DFT results

| crystal | case | theory | remark | result |
|---|---|---|---|---|
| otherwise H-covered Ge(110) | reaction Si2H6(g) → Si2H5* + H* (dissociative adsorption) at two bonded surface atoms (bare Ge and bare Ge), 1.36 nm² cell | HSE06-D3(BJ)//r²SCAN+rVV10 | not checked against measurements | adsorption energy before reaction (negative if bound) -0.62 eV; reaction energy relative to the separated reactants -1.87 eV |
| bare GaN(10-10) | etch step *NH + HBr(g) → Br (on 1 Ga) + *NH-H (HBr splitting its H-Br bond; once the site has reacted with 1 HBr), 0.99 nm² cell | HSE06-D3(BJ)//r²SCAN+rVV10 | not checked against measurements | reactant adsorption energy (negative if bound) -0.59 eV; reaction energy from separated reactants to product -1.86 eV |
| β-Si3N4(0001) with 6.0 × 10¹⁴ OH/cm² and 6.0 × 10¹⁴ NH/cm² | etch step (*N)2(*NH)Si(OH) + H2O(g) → (*N)2Si(OH)2···*NH2 (H2O adding across the Si-N back bond (to *NH)), 1.50 nm² surface cell | RPBE//r²SCAN+rVV10 | not checked against measurements; the surface is metastable, as it has a lower form | reactant adsorption energy (negative if bound) -0.23 eV; reaction energy from separated reactants to product 1.66 eV |
| rebonded SB steps on clean Si(001)-(2×1) | reaction GeH4(g) → GeH3* + H* (dissociative adsorption) at two neighbouring rebonded atoms at a step's foot (bare Si and bare Si), 4.73 nm² surface cell | RPBE//r²SCAN+rVV10 | not checked against measurements; other bonds change too; the steps were kept buckled, though a level form with spins is lower in some methods | adsorption energy before reaction (negative if bound) -0.02 eV |